Simulation summary

At the DD-RSH-CAM with spin-orbit coupling level, MgGeSb$_{2}$ [I-42d] shows a calculated excess of the least direct gap over the band gap by DD-RSH-CAM of 0.00 eV.
According to DD-RSH-CAM with spin-orbit coupling, BaGeSi [Pmn21] has a calculated excess of the least direct gap over the band gap by DD-RSH-CAM of 0.12 eV.
At the DD-RSH-CAM with spin-orbit coupling level, ordered Ge$_{0.75}$Si$_{0.25}$O$_{2}$ [Immm] shows a calculated excess of the least direct gap over the band gap by DD-RSH-CAM of 0.00 eV.
According to DD-RSH-CAM with spin-orbit coupling, ZnGa$_{4}$ON$_{4}$ [R3m] has a calculated excess of the least direct gap over the band gap by DD-RSH-CAM of 0.00 eV.
At the DD-RSH-CAM with spin-orbit coupling level, KNaCuAsSe$_{4}$ [I-4] shows a calculated excess of the least direct gap over the band gap by DD-RSH-CAM of 0.23 eV.
According to DD-RSH-CAM, Na$_{2}$B$_{4}$O$_{7}$ [I4$_{1}$cd] has a calculated excess of the least direct gap over the band gap by DD-RSH-CAM of 0.00 eV.
According to DD-RSH-CAM, VO2F [P21/c] has a calculated excess of the least direct gap over the band gap by DD-RSH-CAM of 0.00 eV.
According to DD-RSH-CAM with spin-orbit coupling, ScNbO4 [P21212] has a calculated excess of the least direct gap over the band gap by DD-RSH-CAM of 0.00 eV.
According to DD-RSH-CAM with spin-orbit coupling, Ag$_{2}$BeSiTe$_{4}$ [I-4] has a calculated excess of the least direct gap over the band gap by DD-RSH-CAM of 0.18 eV.
At the DD-RSH-CAM with spin-orbit coupling level, rhombohedral BaTiO$_{3}$ [R3m] shows a calculated excess of the least direct gap over the band gap by DD-RSH-CAM of 0.33 eV.
According to DD-RSH-CAM with spin-orbit coupling, Ca2PbS3 [P-3m1] has a calculated excess of the least direct gap over the band gap by DD-RSH-CAM of 0.00 eV.
At the DD-RSH-CAM with spin-orbit coupling level, Cs$_{4}$NiPdSbP$_{3}$ [Imm2] shows a calculated excess of the least direct gap over the band gap by DD-RSH-CAM of 0.29 eV.
According to DD-RSH-CAM with spin-orbit coupling, alpha-AgSbS2 [C2/c] has a calculated excess of the least direct gap over the band gap by DD-RSH-CAM of 0.17 eV.
According to DD-RSH-CAM with spin-orbit coupling, K₂HgSnTe₄ [I-4, #82] has a calculated excess of the least direct gap over the band gap by DD-RSH-CAM of 0.01 eV.
At the DD-RSH-CAM level, LiAl2PS2 [Cmc21] shows a calculated excess of the least direct gap over the band gap by DD-RSH-CAM of 0.12 eV.
According to DD-RSH-CAM with spin-orbit coupling, MgSnP2 [P-4m2] has a calculated excess of the least direct gap over the band gap by DD-RSH-CAM of 0.00 eV.
At the DD-RSH-CAM with spin-orbit coupling level, Ti$_{3}$SeS$_{5}$ [Pmn2$_{1}$] shows a calculated excess of the least direct gap over the band gap by DD-RSH-CAM of 0.20 eV.
At the DD-RSH-CAM with spin-orbit coupling level, Ba$_{2}$MoO$_{5}$ [P2$_{1}$2$_{1}$2$_{1}$] shows a calculated excess of the least direct gap over the band gap by DD-RSH-CAM of 0.09 eV.
According to DD-RSH-CAM with spin-orbit coupling, Ba$_{4}$Zr$_{3}$O$_{10}$ [I4/mmm] has a calculated excess of the least direct gap over the band gap by DD-RSH-CAM of 0.24 eV.
According to DD-RSH-CAM, Li$_{2}$CaO$_{2}$ [P-3m1] has a calculated excess of the least direct gap over the band gap by DD-RSH-CAM of 0.00 eV.
At the DD-RSH-CAM with spin-orbit coupling level, CdGeTeSe [P3m1] shows a calculated excess of the least direct gap over the band gap by DD-RSH-CAM of 0.32 eV.
At the DD-RSH-CAM with spin-orbit coupling level, Ba$_{3}$Sc$_{4}$O$_{9}$ [R-3] shows a calculated excess of the least direct gap over the band gap by DD-RSH-CAM of 0.25 eV.
According to DD-RSH-CAM with spin-orbit coupling, HgV$_{2}$O$_{6}$ [Pbcn] has a calculated excess of the least direct gap over the band gap by DD-RSH-CAM of 0.03 eV.
According to DD-RSH-CAM with spin-orbit coupling, Mg$_{2}$Cd$_{4}$Ge$_{2}$Te$_{3}$Se$_{5}$ [P3m1] has a calculated excess of the least direct gap over the band gap by DD-RSH-CAM of 0.24 eV.
At the DD-RSH-CAM level, inverse spinel MgAl$_{2}$O$_{4}$ [P4$_{1}$22] shows a calculated excess of the least direct gap over the band gap by DD-RSH-CAM of 0.00 eV.
At the DD-RSH-CAM level, AlBO$_{3}$ [P6$_{3}$22] shows a calculated excess of the least direct gap over the band gap by DD-RSH-CAM of 0.43 eV.
At the DD-RSH-CAM with spin-orbit coupling level, PbBi$_{12}$O$_{20}$ sillenite shows a calculated excess of the least direct gap over the band gap by DD-RSH-CAM of 0.09 eV.
According to DD-RSH-CAM with spin-orbit coupling, Zn5OS4 [I-4] has a calculated excess of the least direct gap over the band gap by DD-RSH-CAM of 0.00 eV.
According to DD-RSH-CAM with spin-orbit coupling, KHgAuSnTe$_{4}$ [C2] has a calculated excess of the least direct gap over the band gap by DD-RSH-CAM of 0.09 eV.
According to DD-RSH-CAM, BeSiN$_{2}$ [P-42c] has a calculated excess of the least direct gap over the band gap by DD-RSH-CAM of 0.00 eV.
At the DD-RSH-CAM level, Al$_{2}$Ti$_{3}$Si$_{2}$O$_{13}$ [P31m] shows a calculated excess of the least direct gap over the band gap by DD-RSH-CAM of 0.13 eV.
According to DD-RSH-CAM with spin-orbit coupling, GaAlO$_{3}$ [Pnma] has a calculated excess of the least direct gap over the band gap by DD-RSH-CAM of 0.00 eV.